Q: What does r²SCAN give for Ni4Y3B4N3 in I4/mmm, tetragonal?
A: The plasma energy is 4.22 eV, the root mean square (RMS) electron velocity on the Fermi surface is 4.52 ×10⁵ m/s, the product of resistivity and mean free path is 13.1 ×10⁻¹⁶ Ω m², the minimum plasma energy ħω_p is 3.87 eV, the largest principal plasma frequency is 4.38 eV and the ρλ product along the best axis is 12.2 ×10⁻¹⁶ Ω m².

Q: What does r²SCAN give for LaMg4Ni in Pmma?
A: The plasma energy is 3.32 eV, the root mean square (RMS) electron velocity on the Fermi surface is 3.77 ×10⁵ m/s, the product of resistivity and mean free path is 18.3 ×10⁻¹⁶ Ω m², the minimum plasma energy ħω_p is 2.70 eV, the largest principal plasma frequency is 3.82 eV and the ρλ product along the best axis is 14.3 ×10⁻¹⁶ Ω m².

Q: What does r²SCAN give for Bi2IrHf6 in P-62m, hexagonal?
A: The plasma energy is 3.48 eV, the root mean square (RMS) electron velocity on the Fermi surface is 4.50 ×10⁵ m/s, the product of resistivity and mean free path is 18.5 ×10⁻¹⁶ Ω m², the minimum plasma energy ħω_p is 1.88 eV, the largest principal plasma frequency is 5.40 eV and the ρλ product along the best axis is 7.77 ×10⁻¹⁶ Ω m².

Q: What does r²SCAN give for HfZnAl in P63/mmc?
A: The plasma energy is 4.47 eV, the root mean square (RMS) electron velocity on the Fermi surface is 6.65 ×10⁵ m/s, the product of resistivity and mean free path is 17.1 ×10⁻¹⁶ Ω m², the minimum plasma energy ħω_p is 3.26 eV, the largest principal plasma frequency is 6.21 eV and the ρλ product along the best axis is 9.95 ×10⁻¹⁶ Ω m².